First-principles data

At the RPBE//r²SCAN+rVV10 level, the etch reaction LaCl3(s) + Hhfac(g) → LaCl2(hfac)(g) + HCl(g) of bulk LaCl3 crystal (P63/m) (remark: only r2SCAN+rVV10 has a lab check's verdict) shows an overall reaction energy per removed atom of 1.08 eV.
According to r²SCAN+rVV10//rev-vdW-DF2, CH3CH(a) → CH3(a) + CH(a) on the ruthenium (10-15) surface (remark: not checked against measurements) has a reaction energy with each species adsorbed separately of -0.77 eV.
According to r2SCAN, an O atom (bonded to 2 In and 1 Zn at 1.96 to 2.09 Å) in a-In–Ga–Zn–O with cation ratio In:Ga:Zn = 2:1:1 (defect-free, melt-quenched sample 4) (remark: such values missed their lab check; a learned potential made the glass) has a NQCC C_Q for ¹⁷O of 5.19 MHz and a quadrupolar asymmetry parameter ηQ of 0.39.
At the HSE06 on r²SCAN+rVV10 geometries level, antipolar orthorhombic (Pbca) HfO2 with Ce on 6.25% of the cation sites (clamped to the polar phase's (001) plane at 0% biaxial strain, in its own lowest orientation, one quasi-random Hf30Ce2O64 cell) (remark: not checked against measurements) shows a calculated band gap (counting any defect levels) of 4.17 eV.
According to HSE06 on r²SCAN geometries, Ir dissolved interstitially in low-k organosilicate glass (SiCOH) with two CH3 groups for every three Si (in the 0 charge state, mean over the most stable site of each cell) (remark: not checked against measurements; the glass is a bond-switching model) has a solution energy relative to an isolated Ir atom of -2.54 eV.
According to ωB97M-V//PBE0-D3(BJ), the gas-phase reaction Al(EtCp) → Al(CH3) + cyclo[C(CH2)CHCHCHCH] (remark: this method missed its lab check on main-group barriers) has a ΔH‡ at 298 K for one step of 276.8 kJ/mol.
According to rev-vdW-DF2//r²SCAN+rVV10, hexafluorobutadiene adsorbed on hydroxylated hexagonal La2O3(0001), with 10.0 OH per nm² (coverage 0.83 per nm², intact) (remark: not checked against measurements; one of several forms of this termination; the surface is metastable, as it has a lower form; a bond of the surface opens) has an E_slab+ads − E_slab − E_ads,free of -1.41 eV.
According to ωB97M-V//r²SCAN+rVV10, the reaction O-H* + Hf(NEtMe)4 → O-Hf(NEtMe)3* + HNEtMe (Hf(NEtMe)4 = tetrakis(ethylmethylamido)hafnium) at a full inhibitor layer of aniline (bound by aniline + OH* → C6H6N* + H2O; 4.2 per nm²), less one molecule per cell, on amorphous HfO2 with 6.7 OH per nm² (1.19 nm² cell) (remark: not checked against measurements; a surface atom is drawn up, over an unknown barrier; an unconfirmed saddle; one patch of a glass that a learned potential made) has an ETS relative to the separated reactants of 0.29 eV and a transition-state destabilization by the inhibitor (positive if raised), inhibited minus uninhibited surface at their respective best sites of 2.54 eV.
At the transition-state theory on rev-vdW-DF2//r²SCAN+rVV10 (no better than guessing on published processes) level, the initial uptake of bis(ethylbenzene)molybdenum after the inhibitor aniline (100 Pa; a layer with a one-molecule gap in each cell wherever it stays) on bare TiN(100) versus amorphous Al2O3 with 7.2 OH per nm² (precursor partial pressure 10 Pa) (remark: this method missed its lab check on sticking probabilities; first steps on ideal surfaces, not a film's selectivity; one patch of a glass that a learned potential made; the slab has a lower form; this approach missed its lab check on selectivity; uptake on TiN(100) is rough) shows a log10 of the uptake rate ratio, TiN(100) versus Al2O3, 150 °C of -4.3.
According to HSE06, C_i near the SiO2/4H-SiC interface on the polar c-plane faces (0.9 Å into the amorphous SiO2 from interface 1, the Si face, (0001), of 4H-SiC against SiO2, bonded to 1 C + 1 O + 1 Si at charge +2, bonded to 1 C + 2 Si at charge -2) (remark: one site in one model; the defect moves or rebonds away from this site) has an integrated spin density in charge state -1 of 1 μB, a nearest-neighbour distance of the C atom (C–C), q = -1 of 1.353 Å, a net atomic charge on the C atom from IAO population analysis, charge state -1 of -0.55 e and a largest atomic Hirshfeld spin population, on Si, charge state -1 of 0.56 μB.
At the r²SCAN+rVV10 level, P42/nmc-phase ZrO2 whose cation sites are 6.25% Tb and whose O sites are 1.56% vacant, the vacancies compensating the dopant (zero stress, one Zr30Tb2O63 special quasirandom structure (SQS)) (remark: not checked against measurements) shows a shortest lattice parameter of the pseudocubic cell of 5.100 Å, a length of the middle pseudocubic axis of 5.108 Å and a longest cell edge in the pseudocubic setting of 5.185 Å.
According to optB88-vdW//rev-vdW-DF2, the conversion of surface-bound MoOCl4 and SiH3 into surface-bound MoOCl3 and SiH3Cl on Mo(321) (remark: the same calculation in rev-vdW-DF2 missed its lab check; only an estimate, as no saddle converged; further bonds break past the saddle) has a barrier height from the separately adsorbed reactants of 0.64 eV.